DFT results

Task: estimate the HSE06 + spin-orbit coupling result for electrons in SrBiF7 (P21/m).
Answer: Seebeck coefficient at 600 K (doping 1e+18 per cm³) -573 μV/K, Seebeck coefficient at 600 K (doping 1e+19 per cm³) -376 μV/K, Seebeck coefficient at 600 K (doping 1e+20 per cm³) -189 μV/K and Seebeck coefficient at 600 K (doping 1e+21 per cm³) -54 μV/K

Task: estimate the r2SCAN + spin-orbit coupling result for holes in Ba6Te5Se (C2/m).
Answer: Seebeck coefficient at 600 K (doping 1e+18 per cm³) 595 μV/K, Seebeck coefficient at 600 K (doping 1e+19 per cm³) 398 μV/K, Seebeck coefficient at 600 K (doping 1e+20 per cm³) 211 μV/K and Seebeck coefficient at 600 K (doping 1e+21 per cm³) 80 μV/K

Task: estimate the HSE06 + spin-orbit coupling result for electron carriers in tetradymite-type Bi2TeSe2.
Answer: Seebeck coefficient at 600 K (doping 1e+18 per cm³) -131 μV/K, Seebeck coefficient at 600 K (doping 1e+19 per cm³) -155 μV/K and Seebeck coefficient at 600 K (doping 1e+20 per cm³) -76 μV/K

Q: What does HSE06 + spin-orbit coupling give for holes in Ca3WO6 (R-3) (remark: The holes are so heavy that they may hop rather than move in bands, which the calculation assumes)?
A: The Seebeck coefficient at 600 K (doping 1e+18 per cm³) is 826 μV/K, the Seebeck coefficient at 600 K (doping 1e+19 per cm³) is 627 μV/K, the Seebeck coefficient at 600 K (doping 1e+20 per cm³) is 429 μV/K and the Seebeck coefficient at 600 K (doping 1e+21 per cm³) is 231 μV/K.

Task: estimate the HSE06 + spin-orbit coupling result for holes in ScTaCo2Sb2 (Pmn21).
Answer: Seebeck coefficient at 600 K (doping 1e+18 per cm³) 623 μV/K, Seebeck coefficient at 600 K (doping 1e+19 per cm³) 426 μV/K, Seebeck coefficient at 600 K (doping 1e+20 per cm³) 237 μV/K and Seebeck coefficient at 600 K (doping 1e+21 per cm³) 122 μV/K

Task: estimate the HSE06 + spin-orbit coupling result for electron carriers in Sr3ZnO4 (Cmmm).
Answer: Seebeck coefficient at 600 K (doping 1e+18 per cm³) -444 μV/K, Seebeck coefficient at 600 K (doping 1e+19 per cm³) -251 μV/K and Seebeck coefficient at 600 K (doping 1e+20 per cm³) -92 μV/K

Q: What does HSE06 + spin-orbit coupling give for holes in Sn7GeO16 (Immm)?
A: The Seebeck coefficient at 600 K (doping 1e+18 per cm³) is 638 μV/K, the Seebeck coefficient at 600 K (doping 1e+19 per cm³) is 440 μV/K, the Seebeck coefficient at 600 K (doping 1e+20 per cm³) is 247 μV/K and the Seebeck coefficient at 600 K (doping 1e+21 per cm³) is 82 μV/K.

Q: What does r2SCAN + spin-orbit coupling give for holes in HgC4N2H4Br2 (C2/m)?
A: The Seebeck coefficient at 600 K (doping 1e+18 per cm³) is 708 μV/K, the Seebeck coefficient at 600 K (doping 1e+19 per cm³) is 510 μV/K, the Seebeck coefficient at 600 K (doping 1e+20 per cm³) is 311 μV/K and the Seebeck coefficient at 600 K (doping 1e+21 per cm³) is 114 μV/K.

Q: What does HSE06 + spin-orbit coupling give for holes in chalcopyrite ZnGeSb2?
A: The Seebeck coefficient at 600 K (doping 1e+18 per cm³) is 420 μV/K, the Seebeck coefficient at 600 K (doping 1e+19 per cm³) is 281 μV/K and the Seebeck coefficient at 600 K (doping 1e+20 per cm³) is 121 μV/K.

Q: What does r2SCAN + spin-orbit coupling give for electrons in KAuO2 (Pmmm)?
A: The Seebeck coefficient at 600 K (doping 1e+18 per cm³) is -669 μV/K, the Seebeck coefficient at 600 K (doping 1e+19 per cm³) is -471 μV/K, the Seebeck coefficient at 600 K (doping 1e+20 per cm³) is -279 μV/K and the Seebeck coefficient at 600 K (doping 1e+21 per cm³) is -125 μV/K.

Task: estimate the r2SCAN + spin-orbit coupling result for electron carriers in BaIr4S8 (C2/m) (remark: The undoped crystal's own electrons and holes change the coefficient by 10 μV/K or more up to 10¹⁹ per cm³ at 900 K, and the second set's often at heavier doping and lower temperature too. Those values hang on the gap, and on giving electrons and holes the same relaxation time. r2SCAN usually makes a gap too narrow. HSE06 gives these bands a gap of 1.61 eV).
Answer: Seebeck coefficient at 600 K (doping 1e+18 per cm³) -705 μV/K, Seebeck coefficient at 600 K (doping 1e+19 per cm³) -507 μV/K, Seebeck coefficient at 600 K (doping 1e+20 per cm³) -311 μV/K and Seebeck coefficient at 600 K (doping 1e+21 per cm³) -128 μV/K

Task: estimate the HSE06 + spin-orbit coupling result for holes in tungstenite (WS2) (P63/mmc).
Answer: Seebeck coefficient at 600 K (doping 1e+18 per cm³) 519 μV/K, Seebeck coefficient at 600 K (doping 1e+19 per cm³) 323 μV/K, Seebeck coefficient at 600 K (doping 1e+20 per cm³) 149 μV/K and Seebeck coefficient at 600 K (doping 1e+21 per cm³) 60 μV/K

Q: What does r2SCAN + spin-orbit coupling give for holes in RuSi2 (Cmce) (remark: The undoped crystal's own electrons and holes change the coefficient by 10 μV/K or more up to 10¹⁸ per cm³ at 900 K, and the second set's often at heavier doping and lower temperature too. Those values hang on the gap, and on giving electrons and holes the same relaxation time. HSE06 gives these bands a gap of 1.13 eV)?
A: The Seebeck coefficient at 600 K (doping 1e+18 per cm³) is 380 μV/K, the Seebeck coefficient at 600 K (doping 1e+19 per cm³) is 197 μV/K, the Seebeck coefficient at 600 K (doping 1e+20 per cm³) is 109 μV/K and the Seebeck coefficient at 600 K (doping 1e+21 per cm³) is 81 μV/K.

Task: estimate the r2SCAN + spin-orbit coupling result for holes in Sr(AsF6)F (P-1).
Answer: Seebeck coefficient at 600 K (doping 1e+18 per cm³) 747 μV/K, Seebeck coefficient at 600 K (doping 1e+19 per cm³) 548 μV/K, Seebeck coefficient at 600 K (doping 1e+20 per cm³) 350 μV/K and Seebeck coefficient at 600 K (doping 1e+21 per cm³) 150 μV/K

Q: What does r2SCAN + spin-orbit coupling give for holes in BaLaAuTe2S (Cmcm) (remark: The undoped crystal's own electrons and holes change the coefficient by 10 μV/K or more up to 10¹⁸ per cm³ at 900 K, and the second set's often at heavier doping and lower temperature too. Those values hang on the gap, and on giving electrons and holes the same relaxation time. r2SCAN usually makes a gap too narrow)?
A: The Seebeck coefficient at 600 K (doping 1e+18 per cm³) is 554 μV/K, the Seebeck coefficient at 600 K (doping 1e+19 per cm³) is 359 μV/K, the Seebeck coefficient at 600 K (doping 1e+20 per cm³) is 192 μV/K and the Seebeck coefficient at 600 K (doping 1e+21 per cm³) is 92 μV/K.

Q: What does HSE06 + spin-orbit coupling give for holes in Ag4(SO4)Te (P213) (remark: The holes are so heavy that they may hop rather than move in bands, which the calculation assumes)?
A: The Seebeck coefficient at 600 K (doping 1e+18 per cm³) is 755 μV/K, the Seebeck coefficient at 600 K (doping 1e+19 per cm³) is 557 μV/K, the Seebeck coefficient at 600 K (doping 1e+20 per cm³) is 358 μV/K and the Seebeck coefficient at 600 K (doping 1e+21 per cm³) is 161 μV/K.